First-principles data

ordered Sn₀.₁₂₅Si₀.₃₇₅Ge₀.₅ (space group No. 160), (0001) in-plane biaxial strain of -1.5% by SevenNet-l3i5 (machine-learned potential) → elastic strain energy 4.241 meV per atom, ⟨σ∥⟩ (tension positive) -1.966 GPa
2H-calcium digermanide, (0001) in-plane biaxial strain of +2% by PET-MAD-S 1.6 (machine-learned potential) → elastic strain energy 6.851 meV per atom, ⟨σ∥⟩ (tension positive) 2.296 GPa
orthorhombic strontium zirconate (space group No. 62), [010] axis strained by +1.5%, remaining dimensions unchanged by rev-vdW-DF2 → elastic strain energy 2.649 meV per atom, longitudinal stress in uniaxial tension (+) or compression (−) 4.011 GPa
Ga₆P₅As (space group No. 156), (0001) biaxial strain, ε∥ = +2%, ε⊥ = 0 by PBE+D3 → elastic strain energy 9.920 meV per atom, ⟨σ∥⟩ (tension positive) 3.633 GPa